At the PET-OMat-S (machine-learned potential) level, ordered Zn$_{0.5}$Cd$_{0.5}$Te (Pmc2$_{1}$) shows a ΔE$_{f}$ of -0.5 eV/atom.
At the mBEEF level, Sn$_{3}$Mg$_{3}$S$_{4}$Se$_{2}$ (P3m1) (remark: doubtful: it includes the strain energy of another functional's geometry) shows a ΔE$_{f}$ of -0.9 eV/atom.
At the MACE-MPA-0 (machine-learned potential) level, Ga$_{2}$Na$_{2}$O$_{2}$SSe (Pm) shows a ΔE$_{f}$ of -1.5 eV/atom.
According to WC, Ga$_{2}$InGe (P4/mmm) has a ΔE$_{f}$ of 0.1 eV/atom.
At the r2SCAN meta-GGA level, Al$_{3}$BP$_{3}$Sb (P3m1) shows a ΔE$_{f}$ of -0.2 eV/atom.
According to r2SCAN meta-GGA, AgNiCo (I4mm) has a ΔE$_{f}$ of 0.3 eV/atom.
According to PET-OMAD-S (machine-learned potential), ordered SrS$_{0.75}$Se$_{0.25}$ (Pm-3m) has a ΔE$_{f}$ of -2.2 eV/atom.
At the BLYP level, ScHfTaO6 (P42nm) (remark: doubtful: it includes the strain energy of another functional's geometry) shows a ΔE$_{f}$ of -3.5 eV/atom.
According to GGA-PBEsol, SnW$_{3}$ (Pm-3n) has a ΔE$_{f}$ of 0.3 eV/atom.
At the HSE06 hybrid DFT level, SnCdPbTe$_{3}$ (P3m1) shows a ΔE$_{f}$ of -0.4 eV/atom.
At the DFT-LDA level, ordered Mg$_{0.75}$Hg$_{0.25}$O (Pmmm) shows a ΔE$_{f}$ of -2.3 eV/atom.
At the GGA-PBEsol level, SnCdPb$_{2}$Se$_{4}$ (R3m) shows a ΔE$_{f}$ of -0.5 eV/atom.
At the MACE-MPA-0 (machine-learned potential) level, YCd$_{2}$ (Fd-3m) shows a ΔE$_{f}$ of -0.3 eV/atom.
At the HSE06 hybrid DFT level, Ti$_{5}$WC$_{3}$N$_{3}$ (P4mm) shows a ΔE$_{f}$ of -1.2 eV/atom.
According to PET-MAD-S 1.6 (machine-learned potential), Rh$_{2}$IrRuCa$_{4}$N$_{4}$ (Fmmm) has a ΔE$_{f}$ of -0.7 eV/atom.
According to optB86b-vdW, SbPO$_{4}$ (Cmcm) has a ΔE$_{f}$ of -2.0 eV/atom.